Simulation summary

According to PBE, rhombohedral InGaZnO₄(112̄0) surface (space group R3m, #160) (6.6 Å thick) has an ionization potential of 6.38 eV.
At the PBE level, Pd(111) surface (8.9 Å thick) shows a DOS near EF (about ±0.2 eV) of 2.215 states/eV per atom.
At the LDA level, Hf3Ru3BiAsP (space group P-6) shows a DOS near EF (about ±0.4 eV) of 0.478 states/eV per atom and an energy relative to the composition-weighted average of Hf₃Ru₃BiAs₂ and Hf₃Ru₃BiP₂ in their P3 forms of -9.823 meV atom⁻¹.
According to WC, monoclinic Ni₃Te₂ (space group P2₁/m, #11) (remark: doubtful: it includes the strain energy of another functional's geometry) has a ΔEf of -0.04 eV per atom.
At the HSE06 level, rocksalt SnTe(110) surface (space group Fm3̄m, #225) (11.3 Å thick) (remark: doubtful: the step to a band edge, which was taken from another method's bands, may not hold here) shows a theoretical VBM–CBM gap of 0.00 eV. As measured, bulk SnTe (Fm-3m) has a band gap of 0.18 eV.
According to PBE, monoclinic ZrO₂(010) surface (space group P2₁/c, #14) (5.2 Å thick) has an ionization potential of 3.88 eV.
According to PBE, substitutional aluminum on the silicon site in cubic Si₄GeC₃ (space group P4̄3m, #215) (site fraction 1/16) has a substitutional energy of 0.30 eV.
According to WC, hexagonal Mg₃La₃TlGa₂ (space group P6̄, #174) (remark: doubtful: it includes the strain energy of another functional's geometry) has an energy relative to the composition-weighted average of MgLaTl and MgLaGa in their P6̄2m forms of 10.19 meV atom⁻¹.